{"compound": "surface reaction H₂(ad) → 2 H(ad) on Ru(101̄5) with coadsorbed C₂H₅ (5.9 nm⁻²)", "system": "slab area 1.35 × 10⁻¹⁴ cm² per cell", "method": "harmonic transition-state theory on rev-vdW-DF2", "remark": "this method missed its lab check on clean surfaces' barriers; the barrier may be too high, as the path starts above the reactants' lowest state; counts from the reactant's rearranged layer; the top may be too high, as its layer is in a higher form than the reactant's; the search may have missed a lower arrangement of the layer", "log10 of the reaction probability per collision from the gas (300 °C, if the layer doesn't block it)": -4.4}
{"compound": "reaction MoCp(CO)2(NO)* → MoCp(CO)(NO)* + CO* on Mo(321) precovered with 1.8 (Cp) per nm²", "system": "slab area 1.67 × 10⁻¹⁴ cm² per cell", "method": "harmonic transition-state theory on rev-vdW-DF2", "remark": "this method missed its lab check on clean surfaces' barriers; may be too fast, as any rise to the separated fragments isn't counted", "log10 of the reaction probability per collision from the gas (300 °C, if the layer doesn't block it)": 0.0}
{"compound": "*HCOOH → *COOH + *H on CO*-precovered Rh(111), 6.0 CO* nm⁻²", "system": "slab area 1.01 × 10⁻¹⁴ cm² per cell", "method": "harmonic transition-state theory on rev-vdW-DF2", "remark": "this method missed its lab check on clean surfaces' barriers; any barrier to entering the layer is left out", "log10 of the reaction probability per collision from the gas (300 °C, if the layer doesn't block it)": -0.4}